{"formula": "Ni₃CoSi₈", "sg": "No. 65", "xc": "r²SCAN", "volume [Å³/atom]": 13}
{"formula": "Hg₅Zn₃Se₄Te₄", "sg": "No. 8", "case": "Cm order with 58% unlike pairs", "xc": "GGA-PBEsol", "formation energy [eV/atom]": -0.3}
{"formula": "BiCo₂SbO₈", "sg": "No. 71", "xc": "r²SCAN", "remark": "doubtful: it includes the strain energy of another functional's geometry", "formation energy [eV/atom]": -1.2}
{"formula": "CrAgTe₂", "sg": "No. 8", "xc": "LDA", "remark": "not the ground state; doubtful: it includes the strain energy of another functional's geometry", "formation energy [eV/atom]": 0.1}
{"formula": "Pt₂PdMg₄", "sg": "No. 166", "xc": "r²SCAN", "density of states within about 0.2 eV of the Fermi level [states/eV per atom]": 0.303, "shear modulus (Hill average) [GPa]": 39.87, "Young's modulus (Hill average) [GPa]": 105.1, "elastic constant C11 [GPa]": 155.1, "elastic constant C12 [GPa]": 76.83, "elastic constant C13 [GPa]": 65.30}
{"formula": "Pt₂Co₆SiGe₃", "sg": "No. 156", "xc": "LDA", "magnetic moment [μB/atom]": 0.0}
{"formula": "FePdCu2", "sg": "I-4m2", "xc": "LDA", "magnetic moment [μB/atom]": 0.8}
{"formula": "Fe₂As₂O₇", "sg": "No. 14", "xc": "GGA-PBEsol", "volume [Å³/atom]": 12}